{"formula": "CH2OH(a) → CHOH(a) + H(a) on the Rh(100) facet", "xc": "harmonic transition-state theory on optB88-vdW//rev-vdW-DF2", "remark": "the same calculation in rev-vdW-DF2 missed its lab check on barriers", "log10 of the forward rate constant in s⁻¹ (200 °C)": 11.0, "log10 of the forward rate constant in s⁻¹ (300 °C)": 11.4, "log10 of the forward rate constant in s⁻¹ (400 °C)": 11.7, "log10 of the backward rate constant in s⁻¹ (300 °C, per site at unit coverages)": 7.2}
{"formula": "splitting of CHCCHCH2CHC* into co-products CCHCH2CHC* and CH* on the (111) face of platinum", "xc": "harmonic transition-state theory on optB88-vdW//rev-vdW-DF2", "remark": "the same calculation in rev-vdW-DF2 missed its lab check on barriers; the saddle has no imaginary mode on a rigid slab", "log10 of the forward rate constant in s⁻¹ (200 °C)": 2.5, "log10 of the forward rate constant in s⁻¹ (300 °C)": 4.4, "log10 of the forward rate constant in s⁻¹ (400 °C)": 5.7, "log10 of the backward rate constant in s⁻¹ (300 °C, per site at unit coverages)": -2.6}
{"formula": "reaction Ru(C6H6)(chd)* → Ru(cyclo[CH2CHCHCHCHCH])(C6H6)* + H* on Ru(10-15) precovered with 5.9 CO per nm²", "case": "1.69 nm² cell, chd: 1,3-cyclohexadiene", "xc": "harmonic transition-state theory on RPBE//rev-vdW-DF2", "remark": "an adsorbate's ring lies on the surface, and has nearly left its metal; may be too fast, as any rise to the separated fragments isn't counted", "log10 of the forward rate constant in s⁻¹ (200 °C)": 3.2, "log10 of the forward rate constant in s⁻¹ (300 °C)": 4.9, "log10 of the forward rate constant in s⁻¹ (400 °C)": 6.1}
{"formula": "the reaction CH2CHCH2* → CH2CHCH* + H* on N/Ti-terminated TiN(100)", "xc": "harmonic transition-state theory on optB88-vdW//rev-vdW-DF2", "remark": "the same calculation in rev-vdW-DF2 missed its lab check on barriers", "log10 of the forward rate constant in s⁻¹ (200 °C)": -6.9, "log10 of the forward rate constant in s⁻¹ (300 °C)": -3.5, "log10 of the forward rate constant in s⁻¹ (400 °C)": -1.1, "log10 of the backward rate constant in s⁻¹ (300 °C, per site at unit coverages)": 8.4}
{"formula": "CH2CHC* → CHCHC* + H* on θ-CuAl2(101) (Al/Cu-terminated)", "xc": "harmonic transition-state theory on RPBE//rev-vdW-DF2", "remark": "the surface itself rearranges", "log10 of the forward rate constant in s⁻¹ (200 °C)": 1.2, "log10 of the forward rate constant in s⁻¹ (300 °C)": 3.3, "log10 of the forward rate constant in s⁻¹ (400 °C)": 4.8, "log10 of the backward rate constant in s⁻¹ (300 °C, per site at unit coverages)": 4.6}
{"formula": "the reaction Co(iPr-dad)2* → Co(CH3CH(CH3)NCHCNCH(CH3)CH3)(iPr-dad)* + H* on Co/Si-terminated CoSi2(110)", "case": "iPr-dad: 1,4-diisopropyl-1,4-diazabutadiene", "xc": "harmonic transition-state theory on r2SCAN+rVV10//rev-vdW-DF2", "remark": "the same calculation in rev-vdW-DF2 missed its lab check on barriers", "log10 of the forward rate constant in s⁻¹ (200 °C)": 4.4, "log10 of the forward rate constant in s⁻¹ (300 °C)": 5.7, "log10 of the forward rate constant in s⁻¹ (400 °C)": 6.6, "log10 of the backward rate constant in s⁻¹ (300 °C, per site at unit coverages)": -12.6, "log10 of the reaction probability per collision from the gas (300 °C)": -0.4}
{"formula": "bond scission in Ta(CH3)3Cl2* yielding Ta(CH3)3Cl* + Cl* on Si-terminated TaSi2(10-12) after adsorption of an additional 11.8 Si atoms nm⁻²", "case": "cell cross-section 1.53 nm^2", "xc": "harmonic transition-state theory on optB88-vdW//rev-vdW-DF2", "remark": "the same calculation in rev-vdW-DF2 missed its lab check on clean surfaces' barriers; no saddle, as the path falls straight to the products; may be too fast, as any rise to the separated fragments isn't counted", "log10 of the forward rate constant in s⁻¹ (200 °C)": 12.9, "log10 of the forward rate constant in s⁻¹ (300 °C)": 12.9, "log10 of the forward rate constant in s⁻¹ (400 °C)": 12.8, "log10 of the reaction probability per collision from the gas (300 °C)": 0.0}
{"formula": "*SiHN(CH3)2 decomposition to *N(CH3)2 + *SiH over the Ni/Si-terminated (010) facet of NiSi (lattice constants b < a < c)", "xc": "harmonic transition-state theory on RPBE//rev-vdW-DF2", "log10 of the forward rate constant in s⁻¹ (200 °C)": 11.4, "log10 of the forward rate constant in s⁻¹ (300 °C)": 11.7, "log10 of the forward rate constant in s⁻¹ (400 °C)": 12.0, "log10 of the backward rate constant in s⁻¹ (300 °C, per site at unit coverages)": 12.5}
{"formula": "reaction Al(CH3)3* → Al(CH3)2* + CH3* on Al-terminated γ-TiAl(110) precovered with 8.8 CH3 per nm²", "case": "cell cross-section 1.37 nm^2", "xc": "harmonic transition-state theory on r2SCAN+rVV10//rev-vdW-DF2", "remark": "the same calculation in rev-vdW-DF2 missed its lab check on clean surfaces' barriers; the surface itself rearranges; an adsorbed state may be short-lived; it may split as it lands; the layer has a lower arrangement that the search missed; the saddle has no imaginary mode on a rigid slab; the layer rearranges into a higher form than its reference, and a lower one may exist; the search may have missed a lower arrangement of the layer; may include a further rebuilding of the surface; the layer is metastable; the slab's lower magnetic state isn't used; may be too fast, as any rise to the separated fragments isn't counted", "log10 of the forward rate constant in s⁻¹ (200 °C)": -7.6, "log10 of the forward rate constant in s⁻¹ (300 °C)": -4.8, "log10 of the forward rate constant in s⁻¹ (400 °C)": -2.8}
{"formula": "reaction Ru(Me-amd)2(CO)* → Ru(Me-amd)2* + CO* on Al/Ru-terminated RuAl(110)", "case": "Me-amd: N,N'-dimethylacetamidinate", "xc": "harmonic transition-state theory on r2SCAN+rVV10//rev-vdW-DF2", "remark": "the same calculation in rev-vdW-DF2 missed its lab check on barriers; the saddle has no imaginary mode on a rigid slab; the barrier may be too low, as DFT didn't follow the whole path; the slab's lower magnetic state isn't used", "log10 of the forward rate constant in s⁻¹ (200 °C)": 11.6, "log10 of the forward rate constant in s⁻¹ (300 °C)": 11.9, "log10 of the forward rate constant in s⁻¹ (400 °C)": 12.2, "log10 of the backward rate constant in s⁻¹ (300 °C, per site at unit coverages)": 4.1}
{"formula": "the reaction Nb(CH3)3Cl2* → Nb(CH2)(CH3)2Cl2* + H* on Si-terminated NbSi2(10-12) precovered with 3.3 N(CH3)2 per nm²", "case": "1.53 nm² cell", "xc": "harmonic transition-state theory on optB88-vdW//rev-vdW-DF2", "remark": "the same calculation in rev-vdW-DF2 missed its lab check on clean surfaces' barriers; the layer rearranges into a higher form than its reference, and a lower one may exist; the search may have missed a lower arrangement of the layer; may be too fast, as any rise to the separated fragments isn't counted", "log10 of the forward rate constant in s⁻¹ (200 °C)": 9.1, "log10 of the forward rate constant in s⁻¹ (300 °C)": 9.8, "log10 of the forward rate constant in s⁻¹ (400 °C)": 10.3, "log10 of the reaction probability per collision from the gas (300 °C, if the layer doesn't block it)": -5.9}
{"formula": "reaction Rh(C2H4)2* → Rh(C2H4)* + C2H4* on Al/Rh-terminated RhAl(110) precovered with 4.0 Al(CH3) per nm²", "case": "cell cross-section 1.01 nm^2", "xc": "harmonic transition-state theory on RPBE//rev-vdW-DF2", "remark": "an adsorbed state may be short-lived", "log10 of the forward rate constant in s⁻¹ (200 °C)": 10.7, "log10 of the forward rate constant in s⁻¹ (300 °C)": 11.5, "log10 of the forward rate constant in s⁻¹ (400 °C)": 12.0}
{"formula": "the reaction OCFO* → CO2* + F* on Cu(111)", "xc": "harmonic transition-state theory on optB88-vdW//rev-vdW-DF2", "remark": "the same calculation in rev-vdW-DF2 missed its lab check on barriers", "log10 of the forward rate constant in s⁻¹ (200 °C)": 8.5, "log10 of the forward rate constant in s⁻¹ (300 °C)": 9.4, "log10 of the forward rate constant in s⁻¹ (400 °C)": 10.1, "log10 of the backward rate constant in s⁻¹ (300 °C, per site at unit coverages)": 5.2}
{"formula": "reaction Ir(MeCp)(cod)* + H* → Ir(cod)* + MeCpH* on Ir(211)", "case": "MeCpH: 1-methylcyclopentadiene, cod: 1,5-cyclooctadiene", "xc": "harmonic transition-state theory on RPBE//rev-vdW-DF2", "remark": "an adsorbate's ring lies on the surface, and has nearly left its metal; a much lower path may exist", "log10 of the forward rate constant in s⁻¹ (200 °C, per site at unit coverages)": -2.7, "log10 of the forward rate constant in s⁻¹ (300 °C, per site at unit coverages)": 0.2, "log10 of the forward rate constant in s⁻¹ (400 °C, per site at unit coverages)": 2.2}
{"formula": "step Si2Cl6* → SiCl2SiCl3* + Cl* on Cl-precovered CoSi(100) (Co/Si termination, 6.8 Cl nm⁻²)", "case": "cell cross-section 1.17 nm^2", "xc": "harmonic transition-state theory on optB88-vdW//rev-vdW-DF2", "remark": "the same calculation in rev-vdW-DF2 missed its lab check on clean surfaces' barriers; may be too fast, as any rise to the separated fragments isn't counted", "log10 of the forward rate constant in s⁻¹ (200 °C)": -15.1, "log10 of the forward rate constant in s⁻¹ (300 °C)": -10.6, "log10 of the forward rate constant in s⁻¹ (400 °C)": -7.4, "log10 of the reaction probability per collision from the gas (300 °C, if the layer doesn't block it)": -22.1}
{"formula": "bond scission of adsorbed CH3CH that gives CH3* and CH* on the Al-terminated (10-11) surface of Ni2Al3", "xc": "harmonic transition-state theory on optB88-vdW//rev-vdW-DF2", "remark": "the same calculation in rev-vdW-DF2 missed its lab check on barriers", "log10 of the forward rate constant in s⁻¹ (200 °C)": -2.2, "log10 of the forward rate constant in s⁻¹ (300 °C)": 0.6, "log10 of the forward rate constant in s⁻¹ (400 °C)": 2.6, "log10 of the backward rate constant in s⁻¹ (300 °C, per site at unit coverages)": -10.0}
{"formula": "the reaction Mo((CH3)3CN)2Cl2* + O* → Mo(CH3C(CH2)(CH3)N)((CH3)3CN)Cl2* + OH* on Mo(110) precovered with 9.1 O per nm²", "case": "1.75 nm² cell", "xc": "harmonic transition-state theory on optB88-vdW//rev-vdW-DF2", "remark": "the same calculation in rev-vdW-DF2 missed its lab check on clean surfaces' barriers; an adsorbed state may be short-lived; it may split as it lands; may be too fast, as any rise to the separated fragments isn't counted", "log10 of the forward rate constant in s⁻¹ (200 °C, per site at unit coverages)": -6.4, "log10 of the forward rate constant in s⁻¹ (300 °C, per site at unit coverages)": -3.2, "log10 of the forward rate constant in s⁻¹ (400 °C, per site at unit coverages)": -1.0}
{"formula": "Al(C2H5)3Cl(ads) → Al(C2H5)3(ads) + Cl(ads) on Al/Cu-terminated η2-CuAl(001) in the b < c < a axis setting", "xc": "harmonic transition-state theory on rev-vdW-DF2", "remark": "this method missed its lab check on barriers; only an estimate, as no saddle converged", "log10 of the forward rate constant in s⁻¹ (200 °C)": 5.0, "log10 of the forward rate constant in s⁻¹ (300 °C)": 6.4, "log10 of the forward rate constant in s⁻¹ (400 °C)": 7.4, "log10 of the backward rate constant in s⁻¹ (300 °C, per site at unit coverages)": 4.6}
{"formula": "the reaction Ti(CH3CH(CH3)O)3* → Ti(CH3CH(CH3)O)2* + CH3CH(CH3)O* on Si/Ti-terminated C54-TiSi2(131) (axes a < b < c)", "xc": "harmonic transition-state theory on rev-vdW-DF2", "remark": "this method missed its lab check on barriers; the barrier may be too low, as DFT didn't follow the whole path", "log10 of the forward rate constant in s⁻¹ (200 °C)": -1.8, "log10 of the forward rate constant in s⁻¹ (300 °C)": 0.7, "log10 of the forward rate constant in s⁻¹ (400 °C)": 2.5, "log10 of the backward rate constant in s⁻¹ (300 °C, per site at unit coverages)": 2.5}
{"formula": "reaction MoCp2* → Mo(cyclo[CCHCHCHCH])(Cp)* + H* on Si-terminated Mo3Si(110)", "xc": "harmonic transition-state theory on r2SCAN+rVV10//rev-vdW-DF2", "remark": "the same calculation in rev-vdW-DF2 missed its lab check on barriers; an adsorbate's ring lies on the surface, and has nearly left its metal", "log10 of the forward rate constant in s⁻¹ (200 °C)": 9.7, "log10 of the forward rate constant in s⁻¹ (300 °C)": 10.4, "log10 of the forward rate constant in s⁻¹ (400 °C)": 10.9}
{"formula": "the reaction SiH3N(CH3)2* → SiH2N(CH3)2* + H* on Si-terminated NiSi2(111) precovered with 5.2 CH2CHCH2 per nm²", "case": "1.15 nm² cell", "xc": "harmonic transition-state theory on RPBE//rev-vdW-DF2", "remark": "the surface itself rearranges; the layer has a lower arrangement that the search missed; the search may have missed a lower arrangement of the layer; the barrier may be too low, as DFT didn't follow the whole path; may be too fast, as any rise to the separated fragments isn't counted; the reactant is unbound in this method, so this means little", "log10 of the forward rate constant in s⁻¹ (200 °C)": -13.8, "log10 of the forward rate constant in s⁻¹ (300 °C)": -9.3, "log10 of the forward rate constant in s⁻¹ (400 °C)": -6.1}
{"formula": "elementary step Ni(PF3)4* → Ni(PF3)3* + PF3* on NiAl(110) (Al/Ni termination) precovered with 11.0 H per nm²", "case": "cell cross-section 1.64 nm^2", "xc": "harmonic transition-state theory on r2SCAN+rVV10//rev-vdW-DF2", "remark": "the same calculation in rev-vdW-DF2 missed its lab check on clean surfaces' barriers; may be too fast, as any rise to the separated fragments isn't counted", "log10 of the forward rate constant in s⁻¹ (200 °C)": -2.6, "log10 of the forward rate constant in s⁻¹ (300 °C)": 0.3, "log10 of the forward rate constant in s⁻¹ (400 °C)": 2.3, "log10 of the reaction probability per collision from the gas (300 °C, if the layer doesn't block it)": -11.8}
{"formula": "elementary step Si3H8(ads) → SiH3SiH2SiH2(ads) + H(ads) on CH2CHCH2-precovered (2.9 nm⁻²) δ-Ni2Si(100) with Ni termination, indexed in the b < a < c setting", "case": "cell cross-section 1.05 nm^2", "xc": "harmonic transition-state theory on RPBE//rev-vdW-DF2", "remark": "the layer rearranges into a higher form than its reference, and a lower one may exist; an adsorbate has partly split; it may split as it lands", "log10 of the forward rate constant in s⁻¹ (200 °C)": 9.6, "log10 of the forward rate constant in s⁻¹ (300 °C)": 10.2, "log10 of the forward rate constant in s⁻¹ (400 °C)": 10.7}
{"formula": "reaction TiCpCl3* → TiCpCl2* + Cl* on Al-terminated Al3Ti(110) precovered with 17.1 H per nm²", "case": "cell cross-section 1.4 nm^2", "xc": "harmonic transition-state theory on rev-vdW-DF2", "remark": "this method missed its lab check on clean surfaces' barriers; the layer rearranges into a higher form than its reference, and a lower one may exist; the search may have missed a lower arrangement of the layer; may be too fast, as any rise to the separated fragments isn't counted", "log10 of the forward rate constant in s⁻¹ (200 °C)": 10.4, "log10 of the forward rate constant in s⁻¹ (300 °C)": 10.8, "log10 of the forward rate constant in s⁻¹ (400 °C)": 11.1}
{"formula": "reaction cyclo[CCHCHCHCH]* → CHCHCHCHC* on Si-terminated hexagonal MoSi2(10-11)", "xc": "harmonic transition-state theory on RPBE//rev-vdW-DF2", "log10 of the forward rate constant in s⁻¹ (200 °C)": -0.7, "log10 of the forward rate constant in s⁻¹ (300 °C)": 1.7, "log10 of the forward rate constant in s⁻¹ (400 °C)": 3.4, "log10 of the backward rate constant in s⁻¹ (300 °C)": -0.3}
{"formula": "AlHCl* → AlH* + Cl* over the clean Al-terminated D023-ZrAl3(110) surface", "xc": "harmonic transition-state theory on optB88-vdW//rev-vdW-DF2", "remark": "the same calculation in rev-vdW-DF2 missed its lab check on barriers", "log10 of the forward rate constant in s⁻¹ (200 °C)": 10.6, "log10 of the forward rate constant in s⁻¹ (300 °C)": 11.0, "log10 of the forward rate constant in s⁻¹ (400 °C)": 11.3, "log10 of the backward rate constant in s⁻¹ (300 °C, per site at unit coverages)": 10.8}
{"formula": "breakup of surface-bound CH2CCHCCH into an adsorbed CH2CCHCC fragment and one hydrogen adatom on the scandium/silicon-terminated (010) face of ScSi (c the shortest axis, b the longest)", "xc": "harmonic transition-state theory on RPBE//rev-vdW-DF2", "log10 of the forward rate constant in s⁻¹ (200 °C)": -0.8, "log10 of the forward rate constant in s⁻¹ (300 °C)": 1.8, "log10 of the forward rate constant in s⁻¹ (400 °C)": 3.6, "log10 of the backward rate constant in s⁻¹ (300 °C, per site at unit coverages)": 4.0, "log10 of the reaction probability per collision from the gas (300 °C)": 0.0}
{"formula": "reaction Al(EtCp)(CH3)* → Al(CH3)* + (EtCp)* on Al/Co-terminated CoAl(110)", "xc": "harmonic transition-state theory on r2SCAN+rVV10//rev-vdW-DF2", "remark": "the same calculation in rev-vdW-DF2 missed its lab check on barriers; an adsorbate's ring lies on the surface, and has nearly left its metal; the slab's lower magnetic state isn't used", "log10 of the forward rate constant in s⁻¹ (200 °C)": 6.1, "log10 of the forward rate constant in s⁻¹ (300 °C)": 7.3, "log10 of the forward rate constant in s⁻¹ (400 °C)": 8.2}
{"formula": "reaction WBr5* + Si* -> WBr4* + SiBr* on silicon-terminated tetragonal WSi2(112) precovered with 14.5 Si/nm²", "case": "cell cross-section 1.24 nm^2", "xc": "harmonic transition-state theory on r2SCAN+rVV10//rev-vdW-DF2", "remark": "the same calculation in rev-vdW-DF2 missed its lab check on clean surfaces' barriers; it may split as it lands; the surface itself rearranges; the search may have missed a lower arrangement of the layer; only an estimate, as no saddle converged; may be too fast, as any rise to the separated fragments isn't counted", "log10 of the forward rate constant in s⁻¹ (200 °C, per site at unit coverages)": -3.7, "log10 of the forward rate constant in s⁻¹ (300 °C, per site at unit coverages)": -0.9, "log10 of the forward rate constant in s⁻¹ (400 °C, per site at unit coverages)": 1.1}
{"formula": "surface reaction RuCl2(CO)3* → RuCl(CO)3* + Cl* on the (110) face of CsCl-type RuSi with mixed Ru–Si termination and 6.2 preadsorbed CH3 per nm²", "case": "cell cross-section 0.97 nm^2", "xc": "harmonic transition-state theory on optB88-vdW//rev-vdW-DF2", "remark": "the same calculation in rev-vdW-DF2 missed its lab check on clean surfaces' barriers; the surface itself rearranges; the layer rearranges into a higher form than its reference, and a lower one may exist; an adsorbed state may be short-lived; the barrier may be too high, as the path starts above the reactants' lowest state; the saddle has no imaginary mode on a rigid slab; may be too fast, as any rise to the separated fragments isn't counted", "log10 of the forward rate constant in s⁻¹ (200 °C)": 2.1, "log10 of the forward rate constant in s⁻¹ (300 °C)": 3.9, "log10 of the forward rate constant in s⁻¹ (400 °C)": 5.2}
{"formula": "loss of one I atom from adsorbed SiClI to the surface, forming SiCl* and I*, on Si-terminated Mo5Si3(110)", "xc": "harmonic transition-state theory on rev-vdW-DF2", "remark": "this method missed its lab check on barriers", "log10 of the forward rate constant in s⁻¹ (200 °C)": 9.4, "log10 of the forward rate constant in s⁻¹ (300 °C)": 9.9, "log10 of the forward rate constant in s⁻¹ (400 °C)": 10.3, "log10 of the backward rate constant in s⁻¹ (300 °C, per site at unit coverages)": 4.4}
{"formula": "dissociation of adsorbed Si3H8 into adsorbed SiH3SiH2SiH2 and H on the Si/Ti-terminated Ti5Si3(0001) surface", "xc": "harmonic transition-state theory on RPBE//rev-vdW-DF2", "remark": "the program warned about an electronic state; it probably has a faster way to split", "log10 of the forward rate constant in s⁻¹ (200 °C)": 7.8, "log10 of the forward rate constant in s⁻¹ (300 °C)": 8.6, "log10 of the forward rate constant in s⁻¹ (400 °C)": 9.1, "log10 of the reaction probability per collision from the gas (300 °C)": 0.0}